Simulation summary

Crystal, System, Method, Remark, Result
a-InZnO (In:Zn = 5:1), "O atom (bonded to 3 In; 1.62 Å from the defect) at interstitial H (charge -1; as a hydroxyl; nearest metals Zn at 2.5 Å, In at 2.7 Å, In at 2.9 Å, In at 2.9 Å and In at 3.1 Å)", LAK on r2SCAN geometries, "such values missed their lab check; a learned potential made the glass; it may ionize in a larger cell; metals trap two of the electrons, and in HSE06 such forms are almost never as stable as charge +1; includes a lasting rearrangement of the glass", ¹⁷O quadrupolar coupling constant C_Q 1.91 MHz
a-InGaO (In:Ga = 3:1), "O atom (bonded to 1 In and 2 Ga; 2.92 Å from the defect) at interstitial H (charge +1; as a hydroxyl; nearest metals In at 2.5 Å, In at 2.7 Å, In at 2.9 Å, In at 3.2 Å and In at 3.3 Å)", HSE06 on r2SCAN geometries, such values missed their lab check; a learned potential made the glass, ¹⁷O quadrupolar coupling constant C_Q 6.09 MHz
"amorphous multicomponent oxide with In, Ga and Zn cations in a mole ratio of 1:2:1", "O atom (bonded to 1 In, 1 Ga and 2 Zn at 1.92 to 2.19 Å), defect-free, quenched sample 6", HSE06 on r2SCAN geometries, such values missed their lab check; a learned potential made the glass, ¹⁷O quadrupolar coupling constant C_Q -1.95 MHz
"amorphous multicomponent oxide with In, Ga and Zn cations in a mole ratio of 3:1:1", "O atom (bonded to 1 In and 2 Zn; 2.65 Å from the defect) at an O vacancy holding one H (charge -1; as H on metal; the missing O was bonded to 3 In and 1 Zn; nearest metals In at 2.0 Å, Zn at 2.2 Å, In at 2.3 Å, In at 2.3 Å and Ga at 3.0 Å)", HSE06 on r2SCAN geometries, "such values missed their lab check; a learned potential made the glass; it may ionize in a larger cell; metals trap two of the electrons, and in HSE06 such forms are almost never as stable as charge +1; includes a lasting rearrangement of the glass", ¹⁷O quadrupolar coupling constant C_Q 4.33 MHz
a-InZnO (In:Zn = 1:3), "O atom (bonded to 4 Zn; 2.67 Å from the defect) at interstitial H (charge -1; as a hydroxyl; nearest metals Zn at 2.4 Å, Zn at 2.7 Å, Zn at 2.7 Å, In at 2.8 Å and In at 2.9 Å)", LAK on r2SCAN geometries, "such values missed their lab check; a learned potential made the glass; it may ionize in a larger cell; metals trap two of the electrons, and in HSE06 such forms are almost never as stable as charge +1; includes a lasting rearrangement of the glass", ¹⁷O quadrupolar coupling constant C_Q -1.71 MHz
a-GaZnO (Ga:Zn = 2:1), "O atom (bonded to 2 Ga and 1 Zn; 2.77 Å from the defect) at an O vacancy holding one H (charge +1; as H on metal; the missing O was bonded to 3 Ga; nearest metals Ga at 1.8 Å, Ga at 1.9 Å, Ga at 2.9 Å, Ga at 3.5 Å and Zn at 3.5 Å)", HSE06 on r2SCAN geometries, such values missed their lab check; a learned potential made the glass, ¹⁷O quadrupolar coupling constant C_Q 5.02 MHz
"amorphous multicomponent oxide with In, Ga and Zn cations in a mole ratio of 5:1:6", "O atom (bonded to 2 In and 1 Zn; 2.44 Å from the defect) at an O vacancy holding one H (charge -1; as H on metal; the missing O was bonded to 3 In and 1 Ga; nearest metals In at 2.2 Å, In at 2.6 Å, Ga at 2.7 Å, In at 2.8 Å and In at 3.3 Å)", LAK on r2SCAN geometries, "such values missed their lab check; a learned potential made the glass; it may ionize in a larger cell; metals trap two of the electrons, and in HSE06 such forms are almost never as stable as charge +1", ¹⁷O quadrupolar coupling constant C_Q 2.40 MHz
amorphous InGaZnO4 (cooled at 3 K/ps), "O atom (neighbours Ga at 1.84 Å (which has 4 O), Zn at 1.94 Å (3 O), In at 2.19 Å (5 O), In at 2.50 Å (5 O); H at 2.25 Å; 2.25 Å from the defect) at an O vacancy holding one H (charge -1; as H on metal; the missing O was bonded to 2 In and 1 Zn; nearest metals In at 1.8 Å, In at 1.9 Å, Zn at 2.2 Å, Ga at 3.3 Å and Zn at 3.5 Å)", LAK on r2SCAN geometries, "such values missed their lab check; a learned potential made the glass; it may ionize in a larger cell; metals trap two of the electrons, and in HSE06 such forms are almost never as stable as charge +1", ¹⁷O quadrupolar coupling constant C_Q 1.99 MHz; asymmetry parameter of the nuclear quadrupole interaction 0.89
"amorphous multicomponent oxide with In, Ga and Zn cations in a mole ratio of 2:3:1", "O atom (neighbours Ga at 1.84 Å (which has 4 O), In at 2.17 Å (5 O), In at 2.45 Å (5 O), In at 2.47 Å (6 O); 2.49 Å from the defect) at an O vacancy holding two H (charge 0; as two H on metals; the missing O was bonded to 1 In and 2 Ga; nearest metals Ga at 1.8 Å, In at 2.2 Å, Ga at 2.4 Å, Ga at 3.4 Å and Ga at 3.8 Å)", LAK on r2SCAN geometries, such values missed their lab check; a learned potential made the glass, ¹⁷O quadrupolar coupling constant C_Q 2.50 MHz; asymmetry parameter of the nuclear quadrupole interaction 0.86
a-GaZnO (Ga:Zn = 5:1), "O atom (bonded to 3 Ga; 2.84 Å from the defect) at an O vacancy (charge +2; the missing O was bonded to 2 Ga and 1 Zn; nearest metals Ga at 2.1 Å, Ga at 2.5 Å, Zn at 2.6 Å, Ga at 2.9 Å and Ga at 3.3 Å)", LAK on r2SCAN geometries, such values missed their lab check; a learned potential made the glass; includes a lasting rearrangement of the glass, ¹⁷O quadrupolar coupling constant C_Q 5.85 MHz
a-InGaO (In:Ga = 1:2), "O atom (bonded to 3 In; 3.41 Å from the defect) at an O vacancy (charge +2; the missing O was bonded to 2 Ga; nearest metals Ga at 2.2 Å, Ga at 2.7 Å, Ga at 2.9 Å, In at 3.4 Å and In at 3.5 Å)", LAK on r2SCAN geometries, such values missed their lab check; a learned potential made the glass, ¹⁷O quadrupolar coupling constant C_Q 4.33 MHz
a-GaZnO (Ga:Zn = 1:2), "O atom (bonded to 1 Ga and 3 Zn; 2.65 Å from the defect) at an O vacancy (charge +2; the missing O was bonded to 1 Ga and 3 Zn; nearest metals Ga at 1.8 Å, Zn at 2.2 Å, Zn at 2.3 Å, Zn at 2.3 Å and Zn at 3.1 Å)", r²SCAN, such values missed their lab check; a learned potential made the glass, ¹⁷O quadrupolar coupling constant C_Q 2.89 MHz; asymmetry parameter of the nuclear quadrupole interaction 0.51
a-InZnO (In:Zn = 2:1), "O atom (neighbours Zn at 2.02 Å (which has 4 O), In at 2.10 Å (5 O), In at 2.25 Å (6 O), In at 2.28 Å (6 O); 2.65 Å from the defect) at an O vacancy holding one H (charge +1; as H on metal; the missing O was bonded to 3 In and 1 Zn; nearest metals In at 2.0 Å, Zn at 2.2 Å, In at 2.2 Å, In at 2.7 Å and Zn at 3.3 Å)", r²SCAN, such values missed their lab check; a learned potential made the glass, ¹⁷O quadrupolar coupling constant C_Q 2.69 MHz; asymmetry parameter of the nuclear quadrupole interaction 0.68
a-GaZnO (Ga:Zn = 1:1), "O atom (bonded to 2 Ga and 1 Zn; 2.86 Å from the defect) at an O vacancy holding one H (charge -1; as H on metal; the missing O was bonded to 2 Ga and 1 Zn; nearest metals Ga at 1.2 Å, Ga at 1.8 Å, Zn at 2.1 Å, Ga at 3.4 Å and Ga at 3.7 Å)", LAK on r2SCAN geometries, such values missed their lab check; a learned potential made the glass; metals trap two of the electrons, ¹⁷O quadrupolar coupling constant C_Q 4.78 MHz
a-InGaO (In:Ga = 1:5), "O atom (bonded to 3 Ga; 3.51 Å from the defect) at interstitial H (charge +1; as a hydroxyl; nearest metals Ga at 2.4 Å, Ga at 2.5 Å, Ga at 2.6 Å, Ga at 3.0 Å and Ga at 3.4 Å)", r²SCAN, such values missed their lab check; a learned potential made the glass, ¹⁷O quadrupolar coupling constant C_Q 4.52 MHz; asymmetry parameter of the nuclear quadrupole interaction 0.13
"amorphous multicomponent oxide with In, Ga and Zn cations in a mole ratio of 3:2:1", "O atom (bonded to 1 In and 2 Ga; 2.62 Å from the defect) at an O vacancy holding one H (charge +1; as H on metal; the missing O was bonded to 3 In and 1 Ga; nearest metals In at 2.1 Å, In at 2.3 Å, In at 2.3 Å, Ga at 2.4 Å and Ga at 3.7 Å)", HSE06 on r2SCAN geometries, such values missed their lab check; a learned potential made the glass, ¹⁷O quadrupolar coupling constant C_Q 5.29 MHz
amorphous In-Ga oxide (In:Ga = 2:1), "O atom (bonded to 2 In and 1 Ga at 2.01 to 2.11 Å), defect-free, quenched sample 3", HSE06 on r2SCAN geometries, such values missed their lab check; a learned potential made the glass, ¹⁷O quadrupolar coupling constant C_Q 3.69 MHz
"amorphous multicomponent oxide with In, Ga and Zn cations in a mole ratio of 5:1:3", "O atom (of a hydroxyl; neighbours In at 2.11 Å (which has 6 O), Zn at 2.13 Å (5 O); H at 1.008 Å; 1.01 Å from the defect) at interstitial H (charge +1; as a hydroxyl; nearest metals In at 2.5 Å, In at 2.6 Å, Zn at 2.6 Å, In at 2.7 Å and Zn at 2.7 Å)", LAK on r2SCAN geometries, such values missed their lab check; a learned potential made the glass, ¹⁷O quadrupolar coupling constant C_Q -4.59 MHz; asymmetry parameter of the nuclear quadrupole interaction 0.50
amorphous In-Ga-Zn oxide (In:Ga:Zn = 1:1:4), "O atom (bonded to 1 In, 1 Ga and 2 Zn; 2.73 Å from the defect) at an O vacancy holding two H (charge +2; as one H on metal and a hydroxyl; the missing O was bonded to 1 In, 1 Ga and 2 Zn; nearest metals Ga at 1.9 Å, Zn at 2.0 Å, In at 2.6 Å, Ga at 3.3 Å and Zn at 3.5 Å)", r²SCAN, such values missed their lab check; a learned potential made the glass; the structure isn't a minimum in HSE06, ¹⁷O quadrupolar coupling constant C_Q 2.00 MHz; asymmetry parameter of the nuclear quadrupole interaction 0.58
a-InGaO (In:Ga = 1:1), "O atom (bonded to 3 In and 1 Ga; to 3 In without the defect; 2.19 Å from the defect) at an O vacancy holding two H (charge 0; as two H on metals; the missing O was bonded to 2 In and 1 Ga; nearest metals Ga at 1.7 Å, In at 2.2 Å, In at 2.2 Å, In at 3.6 Å and Ga at 3.7 Å)", r²SCAN, such values missed their lab check; a learned potential made the glass, ¹⁷O quadrupolar coupling constant C_Q 1.84 MHz; asymmetry parameter of the nuclear quadrupole interaction 0.34
"amorphous multicomponent oxide with In, Ga and Zn cations in a mole ratio of 10:1:1", "O atom (bonded to 3 In; to 4 In without the defect; 3.38 Å from the defect) at an O vacancy (charge +2; the missing O was bonded to 2 In and 1 Zn; nearest metals Zn at 1.7 Å, In at 2.5 Å, In at 2.6 Å, In at 3.4 Å and In at 3.5 Å)", r²SCAN, such values missed their lab check; a learned potential made the glass, ¹⁷O quadrupolar coupling constant C_Q 5.26 MHz; asymmetry parameter of the nuclear quadrupole interaction 0.34
a-GaZnO (Ga:Zn = 1:5), "O atom (bonded to 4 Zn; 3.16 Å from the defect) at an O vacancy (charge 0; the missing O was bonded to 1 Ga and 3 Zn; nearest metals Zn at 1.5 Å, Zn at 1.6 Å, Zn at 1.6 Å, Ga at 2.6 Å and Zn at 3.2 Å)", HSE06 on r2SCAN geometries, such values missed their lab check; a learned potential made the glass, ¹⁷O quadrupolar coupling constant C_Q -2.13 MHz
"amorphous multicomponent oxide with In, Ga and Zn cations in a mole ratio of 1:3:6", "O atom (bonded to 1 Ga and 2 Zn at 1.87 to 1.96 Å), defect-free, quenched sample 7", r²SCAN, such values missed their lab check; a learned potential made the glass, ¹⁷O quadrupolar coupling constant C_Q 4.94 MHz; asymmetry parameter of the nuclear quadrupole interaction 0.51
amorphous In-Ga-Zn oxide (In:Ga:Zn = 3:1:2), "O atom (bonded to 3 In and 1 Zn; 2.71 Å from the defect) at an O vacancy with one H 2.1 Å away (charge -1; as H on metal; the missing O was bonded to 3 In; the metals nearest to the vacant site are In at 1.8 Å, In at 2.1 Å, In at 2.5 Å, In at 3.7 Å and In at 3.7 Å)", r²SCAN, "such values missed their lab check; a learned potential made the glass; the structure isn't a minimum in HSE06; it may ionize in a larger cell; metals trap two of the electrons, and in HSE06 such forms are almost never as stable as charge +1", ¹⁷O quadrupolar coupling constant C_Q 1.27 MHz; asymmetry parameter of the nuclear quadrupole interaction 0.18